First-principles data

## amorphous SiO2 of ordinary density, built by bond switching, reaction Si-O + NH3 → Si-NH2 + H-O of one molecule with one Si-O bond, lowest found in a search over such bonds
PBE0-D3(BJ) on r²SCAN+rVV10 geometries results
remark: barely checked against measurements; the glass is a bond-switching model; probably about 0.2 eV too low, to judge by coupled cluster on molecules
transition-state energy (relative to the free gas and the empty glass): 0.52 eV

## β-Si$_{3}$N$_{4}$(0001) surface terminated with 6.0 F and 6.0 NH per nm², reaction Si* + F* + HCOOH(g) → Si(HCOO)* + HF(g) at a top Si atom (originally bonded to 3 N and 1 F), surface unit cell of 1.50 nm²
HSE06-D3(BJ)//r²SCAN+rVV10 results
remark: not checked against measurements
reaction energy of the ligand's uptake: 0.57 eV